DFT results

According to r2SCAN with HSE06 band edges, a Si substitutional on Ga in ordered Ga0.875Al0.125As (space group F-43m) (an ordered alloy, on the 4a site with 4 As neighbours at a mean 2.46 Å) (remark: this method missed its lab check) has a most positive thermodynamically stable charge state of 1 e and a lowest stable charge state q of 0.00 e.

According to DD-RSH-CAM, an interstitial Co atom in Pb2ZrTiO6 (PZT 50/50) (space group R3m) (remark: a lower state may be missing; a charge may not be stable; a further charge may be stable; this method missed its lab check) has a most positive thermodynamically stable charge state of 6 e.

At the r2SCAN+rVV10 with HSE06 band edges level, an As substitutional on Pb in rock-salt lead sulfide (remark: this method missed its lab check) shows a most positive thermodynamically stable charge state of 1 e and a lowest stable charge state q of 0.00 e.

According to HSE06, a Nb substitutional on Mg in ordered Mg0.5Zn0.5Se (space group P-4m2) (an ordered alloy) (remark: a charge may not be stable) has a most positive thermodynamically stable charge state of 3 e.

At the r2SCAN with HSE06 band edges level, interstitial Mn in CuAu-ordered GaAlAs2 (space group P-4m2) (an ordered alloy) (remark: a lower state may be missing) shows a most positive thermodynamically stable charge state of 2 e and a lowest stable charge state q of 0.00 e.

At the DD-RSH-CAM level, a Mo substitutional on Zn in sphalerite zinc telluride (remark: a charge may not be stable) shows a most positive thermodynamically stable charge state of 2 e and a lowest stable charge state q of -2 e.

At the DD-RSH-CAM level, a C substitutional on Si in α-silicon nitride (space group P31c) (on the 6c site with 4 N neighbours at a mean 1.74 Å) shows a most positive thermodynamically stable charge state of 1 e and a lowest stable charge state q of -2 e.

According to r2SCAN with HSE06 band edges, Pt on La's site in cubic La2O3 (space group Ia-3) (on the 24d site with 6 O neighbours at a mean 2.45 Å) (remark: a charge may not be stable; the carriers may be the host's own) has a most positive thermodynamically stable charge state of 4 e.

According to HSE06, a Re substitutional on In in ordered In0.5Al0.5P (space group P-4m2) (remark: a charge may not be stable) has a most positive thermodynamically stable charge state of 2 e.

At the DD-RSH-CAM level, Ir on Ga's site in GaAl7N8 (space group Cm) (an ordered alloy) shows a most positive thermodynamically stable charge state of 2 e and a lowest stable charge state q of -3 e.

According to DD-RSH-CAM, a Pd substitutional on Sb in antimonselite (antimony selenide) (on the 4c site with 5 Se neighbours at a mean 2.84 Å) has a most positive thermodynamically stable charge state of 1 e.

At the HSE06 level, As on F's site in rhombohedral YOF (space group R-3m) shows a most positive thermodynamically stable charge state of 6 e.

According to dielectric-dependent range-separated hybrid r2SCAN, CH3 on Te's site in free-standing monolayer 2H-MoTe2 has a maximum stable defect charge q_max of 1 e and a minimum stable defect charge q_min of -1 e.

According to r2SCAN with HSE06 band edges, a P substitutional on O in body-centered tetragonal niobium dioxide (space group I41/a) (on the 16f site with 3 Nb neighbours at a mean 2.04 Å) (remark: a lower state may be missing; this method missed its lab check) has a most positive thermodynamically stable charge state of 1 e and a lowest stable charge state q of -1 e.

According to r2SCAN+rVV10 with HSE06 band edges, an interstitial Mg atom in rock-salt lead selenide (space group Fm-3m) (remark: a further charge may be stable; a lower state may be missing; this method missed its lab check) has a most positive thermodynamically stable charge state of 2 e and a lowest stable charge state q of 0.00 e.

According to r2SCAN with HSE06 band edges, a vanadium substitutional on Ti in tetragonal lead titanate (space group P4mm) (remark: a further charge may be stable; this method missed its lab check) has a most positive thermodynamically stable charge state of 1 e and a lowest stable charge state q of 0.00 e.